First-principles data

1. MgVO(PO4)F2 [Aea2]: DFT-r2SCAN magnetic moment per atom 0.00 Bohr magnetons per atom
2. Rb2Zn3Te4 [C222]: DFT-HSE06 V/N 33.2 Å³ per atom